With r²SCAN+rVV10, we obtain for Hf0.5Zr0.5O2 + 12.5 at.% Ti (cation basis), orthorhombic Pbca, antipolar (clamped to the polar phase's (111) plane at -2% biaxial strain, in its own lowest orientation, one quasi-random Hf14Zr14Ti4O64 cell) (remark: not checked against measurements) a ΔE vs. polar Pca21 film of -19.4 meV per formula unit.
With BEEF-vdW on rev-vdW-DF2 geometries, we obtain for an ordered monolayer of the phosphonic acid C18H39O3P (R-PO(OH)2 → RPO3H* + H*, R = octadecyl, H* on a surface anion) on uncovered (110) surface of TiO2 with the rutile structure (5.23 molecules per nm², 2 per cell) (remark: not checked against measurements; sensitive to the slab's thickness; not every molecule is bonded to the surface; protons moved, so the layer isn't quite the equation's product) a per-molecule reaction energy ΔE_r (from the uncoated surface and gaseous reactant, ΔE_r < 0 favorable) of -2.32 eV.
Calculations on a single Ga adatom on monolayer MoSe2 with transition-state theory on HSE06//r²SCAN+rVV10 with r²SCAN+rVV10's prefactor (remark: the same calculation in r2SCAN+rVV10 missed its lab check on barriers) yield a rate constant k_hop(25 °C) per path, easiest direction of 9.4e+08 s⁻¹, a rate constant k_hop(100 °C) per path, easiest direction of 5e+09 s⁻¹, a rate constant k_hop(250 °C) per path, easiest direction of 3.4e+10 s⁻¹ and a rate constant k_hop(400 °C) per path, easiest direction of 9.9e+10 s⁻¹.
Calculations on hcp Ru (20-21)[1-210] symmetric tilt grain boundary containing Cr (substituting for Ru 1.2 Å from the boundary plane, one solute atom per 0.72 nm²) with r²SCAN (remark: this method missed its lab check) yield an energy change on moving the solute from a substitutional site in bulk Ru to the segregation site of -0.05 eV.
With LAK on r²SCAN geometries, we obtain for an O atom (neighbours In at 2.11 Å (which has 5 O), In at 2.12 Å (6 O), In at 2.13 Å (4 O); 2.41 Å from the defect) at an O vacancy (charge +2; the missing O was bonded to 4 In; nearest metals In at 2.4 Å, In at 2.4 Å, In at 2.6 Å, In at 2.7 Å and In at 3.6 Å) in non-crystalline In-Zn oxide of metal composition In:Zn = 5:1 (remark: such values missed their lab check; a learned potential made the glass; the sign means little, as η is near 1) a C_Q(¹⁷O) of -2.56 MHz and a quadrupolar asymmetry of 0.76.
With r²SCAN, we obtain for a Zn atom (bonded to 4 O; 3.36 Å from the defect) at an O vacancy (charge +2; the missing O was bonded to 2 Ga and 1 Zn; nearest metals Zn at 2.8 Å, Ga at 2.9 Å, Ga at 3.0 Å, Zn at 3.0 Å and Ga at 3.3 Å) in non-crystalline Ga-Zn oxide of metal composition Ga:Zn = 1:2 (remark: such values missed their lab check; a learned potential made the glass; includes a lasting rearrangement of the glass) a QCC C_Q for Zn-67 of 24.9 MHz and a quadrupolar asymmetry of 0.40.
With HSE06, we obtain for lanthanum-vacancy-assisted migration of lanthanum-site scandium in A-lanthanum oxide (path: the lowest for long-range travel within one plane, charge -3) (remark: a rival form or path lies close; not checked against measurements) a volume of migration, defined as +∂E_m/∂p of 7.7 Å^3, a biaxial strain sensitivity of the activation energy for migration, (001) plane, tension positive of -108 meV/%, a min. dE_m/dε over orientations (uniaxial stress ∥ [100], tensile ε > 0) of -144 meV/% and a highest change in migration barrier per unit tensile strain over all orientations, uniaxial stress along [100] of 207 meV/%.
Calculations on the ligand transfer F* + Al(CH3)3 → CH3* + AlF(CH3)2, which hands CH3 to a top In atom (originally bonded to 3 O and 3 F; already with 1 CH3 in place of as many F) on fluorinated In2O3(111) surface of the bixbyite phase at a F coverage of 3.4 nm⁻² (1.78 nm² cell) with rev-vdW-DF2//r²SCAN+rVV10 (remark: not checked against measurements; the reagent may bind far more strongly at the surface's O) yield an adsorption energy of the reactant in the initial state, negative when bound of -1.36 eV.
With rev-vdW-DF2, we obtain for the surface reaction SiH3N(CH3)2(ads) → SiH2N(CH3)2(ads) + H(ads) on Co/Si-terminated CoSi(100) with 13.7 Si adatoms per nm² (1.17 nm² cell) a d_TS(Si-H), breaking bond of 1.80 Å, an absolute value of the transition-state imaginary frequency, frozen slab of 74 1/cm, a net Bader charge of the adsorbate at the transition state of -0.61 e and a change in forward activation energy on including zero-point energy of -0.12 eV.
With B3LYP-D4/C-PCM, we obtain for INT3, cleavage of Si-O by the F⁻ ion in water, cluster Si(OH)F2-OSiH3 (model of SiO2) (4 further explicit waters, etchant at 1 mol/L, associative path; at this point: adduct) a r(Si–O_leaving) of 1.813 Å.
With HSE06, we obtain for an osmium dopant on a gallium site (Os(Ga)) in cubic gallium phosphide (net spin 0 μB at charge +1 and 1 μB at charge 0) a charge-state transition level (+/0) referenced to the VBM of 0.98 eV and a charge-state transition level (+/0) under the CBM of 1.28 eV.
Calculations on the reactant complex of the gas-phase abstraction Ti(CH3)2Cp2 + Cl → Ti(CH2)(CH3)Cp2 + HCl (doublet) with ωB97M-V//ωB97X-D3(BJ) (remark: not checked against measurements) yield an enthalpy change from the free reactants at 298 K of -48.3 kJ mol⁻¹.
With r²SCAN, we obtain for an oxygen dopant on a nitrogen site complexed with a scandium dopant on a gallium site (O(N)–Sc(Ga)) in wurtzite gallium nitride (space group P6_3mc) (charge +1) an average net Bader charge of 3 gallium atoms at a distance of 2.5 Å from the defect centre of 1.64 e, an average net Bader charge of 3 nitrogen atoms at a distance of 2.6 Å from the defect centre of -1.66 e, a Bader partial charge q on one nitrogen atom lying 3.0 Å from the defect center of -1.62 e, an average net Bader charge of 4 nitrogen atoms at a distance of 3.3 Å from the defect centre of -1.61 e, an average net Bader charge of 2 nitrogen atoms at a distance of 3.7 Å from the defect centre of -1.61 e and an average net Bader charge of 2 nitrogen atoms at a distance of 4.0 Å from the defect centre of -1.61 e.
With PBEsol, we obtain for the (21-34) twin in hcp Hf (remark: the same calculation in r2SCAN missed its lab check) a grain boundary energy per unit area of 0.901 J m⁻².
Calculations on an As DB [one Al, one Ga, one In back-bonded] near the Al2O3/As-terminated In0.5Ga0.5As(001) interface (1.0 Å into the In0.5Ga0.5As from interface 2, the lower As-terminated (001) face of In0.5Ga0.5As against Al2O3, total charge 0, reaction: As• + H2S → As-SH + H) with r²SCAN (remark: one path at one site in one model; the released atom ends up bonded, not free; an end point may not be fully relaxed; more than one step, with one saddle converged; the path dips below its start; the path dips below its end; HSE06 and r2SCAN have different tops; only H's modes are counted, with one too many at the saddle; not checked against measurements) yield a zero-point energy contribution to the forward reaction barrier for hydrogen (¹H) of -0.073 eV, a zero-point energy of the transition state minus that of the reactant state, with deuterium of -0.052 eV, a ZPE correction to the reverse activation energy (H) of 0.005 eV, a zero-point energy correction to the reverse barrier for deuterium of 0.003 eV, a ΔE_ZPE (reaction, H) of -0.078 eV and a ZPE correction to the reaction energy (D) of -0.055 eV.
With a mean-field microkinetic model on r²SCAN+rVV10//rev-vdW-DF2 (worse than guessing on published processes), we obtain for platinum thermal ALD on the Pt(111) surface by alternating PtF6 and B2H6 pulses (doses: 10 Pa for 2 s then 100 Pa for 10 s, with 5 s purges) (remark: this model missed its lab check; depends on steps whose barriers are unknown; saturation is unsure, as dense layers rebuild the surface; no growth of Pt, with solid B favoured; that may be false, as this functional puts deposition too far uphill) a net GPC (Pt, 100 °C) of 0.00 atoms/nm².